Computed values

[PBEsol on rescaled r2SCAN geometries] titanium nitride (TiN) (space group Fm-3m, #225), P trapped at a vacancy of Ti, P in 3-fold N coordination (remark: not checked against measurements; the small cell strains the interstitial, raising its energy): binding energy of interstitial phosphorus to the vacancy excluding ZPE (positive for attraction) = 6.22 eV, zero-point-corrected vacancy binding energy E_bind of interstitial P (ZPE from r2SCAN, positive when binding is favorable) = 6.23 eV
[PBEsol on rescaled r2SCAN geometries] hafnium nitride (HfN) (space group Fm-3m, #225), P trapped at a vacancy of Hf, P in 1-fold N coordination (remark: not checked against measurements; the small cell strains the interstitial, raising its energy): binding energy of interstitial phosphorus to the vacancy excluding ZPE (positive for attraction) = 2.86 eV, zero-point-corrected vacancy binding energy E_bind of interstitial P (ZPE from r2SCAN, positive when binding is favorable) = 2.89 eV
[RPBE on rescaled r2SCAN geometries] cobalt silicide (CoSi) (space group P2_13, #198), P trapped at a vacancy of Co, P with 6 Co and 4 Si neighbors, one Si leaving its site to form the antisite Si_Co (remark: not checked against measurements): binding energy of interstitial phosphorus to the vacancy excluding ZPE (positive for attraction) = 3.10 eV, zero-point-corrected vacancy binding energy E_bind of interstitial P (ZPE from r2SCAN, positive when binding is favorable) = 3.11 eV
[r2SCAN+rVV10 on rescaled r2SCAN geometries] Pt (space group Fm-3m), P trapped at a vacancy, P next to 8 Pt (remark: not checked against measurements; run without spin, though r2SCAN would give the crystal moments): binding energy of interstitial phosphorus to the vacancy excluding ZPE (positive for attraction) = 1.31 eV, zero-point-corrected vacancy binding energy E_bind of interstitial P (ZPE from r2SCAN, positive when binding is favorable) = 1.36 eV
[DFT (r2SCAN)] intermetallic Ni3Al (space group Pm-3m, #221), P trapped at a vacancy of Ni, P coordination: 8 Ni + 4 Al (remark: not checked against measurements; run without spin, though r2SCAN would give the crystal moments): binding energy of interstitial phosphorus to the vacancy excluding ZPE (positive for attraction) = 3.21 eV, ZPE-corrected binding energy of interstitial phosphorus to the vacancy (positive for attraction) = 3.25 eV